First-principles data

## Y2NiZnO6 (R-3), (11-20) surface, 8.1 Å film
DFT-r2SCAN results
ionisation energy: 6.54 eV

## CdO (P63mc), neutral O vacancy (site 2 of 2), 32-atom cell, O-rich
DFT-PBEsol results
E_form: 2.44 eV

## ZnGa4As4S (No. 160), (11-20) facet, 7.9 Å film
DFT-r2SCAN results
calculated smallest direct gap: 1.765 eV

## BaSrCdPBi (No. 36), (100) facet, 4.6 Å film
DFT-r2SCAN results
ionisation energy: 3.28 eV

## Sr2NiCu3Si2 (P3m1), neutral B interstitial, 32-atom cell, from the pure elements
DFT-r2SCAN results
E_form: 1.39 eV

## BiSb3Se4Te2, P substituting for Te (next to 1 Bi and 5 Sb) in a sheet, 1 in 4
LAK results
remark: doubtful
work function Φ: 5.66 eV

## In7As3Sb4 (No. 12), tin at the indium position (next to 1 As and 5 Sb), 1 in 21
rev-vdW-DF2 results
mean density of states in a window of roughly ±0.4 eV centred on E_F: 0.528 states/eV per atom

## ordered CaAuMg1.5Zn0.5Ga (No. 5)
r2SCAN+SOC results
remark: doubtful: the cell and its end members may not have kept one structure
enthalpy of mixing ΔH_mix from the I4mm end members CaAuZn2Ga and CaAuMg2Ga: -8.003 meV/atom